Computed values

- AuNaO₂ (Cmcm, #63), (010) slab, terminated by Na over 2 O: r2SCAN half the trace of the surface stress tensor (tensile positive) -0.3 N/m
- ZnCaBaP₂ (Cmc2₁, #36), point defect Hᵢ, at the allowed chemical potentials that minimize its formation energy: r²SCAN+rVV10 with HSE06 band edges E_f(q = +1, EF = E_VBM) 0.45 eV, E_f(q = -1, EF = E_VBM) 2.05 eV
- ZrS₃ (P2₁/m, #11), point defect O_{S}, crystallographic site 2e at (0.74, 0.25, 0.45), synthesis conditions most favoring the defect: r²SCAN+rVV10 with HSE06 band edges formation energy with the Fermi level at midgap 1.29 eV
- zinc-blende ZnTe, Al_{Zn}–Hᵢ: HSE06 E_bind for Fermi energy at the valence band edge (isolated defects minus complex) -0.42 eV, E_bind for Fermi energy at mid-gap (isolated defects minus complex) 0.94 eV, E_bind for Fermi energy at the conduction band edge (isolated defects minus complex) 0.99 eV, E_bind for neutral defects (isolated defects minus complex) 2.54 eV